monoclinic Sn2PtS4Se2 in Cm by DFT-LDA -> electron band mass 0.69 m0
famatinite-type InGa3N4 (100), 11.6-Å-thick slab by HISS -> EA 3.09 eV